At the PBE+D3 level, tetragonal CdZn4S5 in I-4m2, tetragonal shows an average electron effective mass of 0.16 m_e.
According to DFT (PBE), rhombohedral MgCdSn2O6 in R3, rhombohedral (+3.6% [11-20]/[0001] shear strain) has an average electron effective mass of 0.22 m_e.
According to DFT (LDA), BaSrCl4 in P4/mmm has an average electron effective mass of 0.39 m_e.
According to DFT (PBE), a sheet of lead selenide has an average electron effective mass of 0.12 m_e.
According to PBE+D3(BJ), Mo3WSe8 in Imm2 (remark: doubtful) has an average electron effective mass of 0.51 m_e.
According to DFT (PBE), a sheet of Sn3Se4S2 (uniaxial strain ε_yy = -1%, y in-plane and ⊥ shortest lattice vector) has an average electron effective mass of 0.35 m_e.
According to optB88-vdW, trigonal HgZn3S3Se in P3m1, trigonal (uniaxial strain ∥ [1-100]: +3%, transverse dimensions constant) has an average electron effective mass of 0.11 m_e.
According to DFT (PBE), monoclinic Cd2ZnTe3 in Cm, monoclinic (uniaxial strain ∥ [001]: +1%, transverse dimensions constant) has an average electron effective mass of 0.05 m_e.
According to DFT (PBE), trigonal CdZnSeTe in P3m1, trigonal (+2.25% biaxial strain in (11-20), no Poisson relaxation) has an average electron effective mass of 0.06 m_e.
According to PW91, tetragonal Cs2KLiCl4 in P4mm, tetragonal has an average electron effective mass of 0.51 m_e.
According to DFT (LDA), 2H-PbI2 in P-3m1 has an average electron effective mass of 0.29 m_e.
According to MS2, rhombohedral YAlN2 in R3m, rhombohedral has an average electron effective mass of 0.24 m_e.
According to DFT (PBE), monoclinic GeHf2O6 in C2, monoclinic has an average electron effective mass of 0.58 m_e.
According to RPBE, Sc2In3AlN6 in Fmmm (Fmmm order with 67% unlike pairs) has an average electron effective mass of 0.13 m_e.
According to DFT (PBE), tetragonal PZT 50/50 in I4mm, tetragonal (uniaxially strained by +1% along [001]) (remark: doubtful) has an average electron effective mass of 0.95 m_e.
At the GFN1-xTB (tight binding) level, brookite (titanium dioxide) ((001) in-plane biaxial strain of +0.5%) (remark: doubtful) shows an average electron effective mass of 2.82 m_e. Measurements on unstrained TiO2 (anatase, I41/amd) find an electron mass of 1 m_e (single crystal).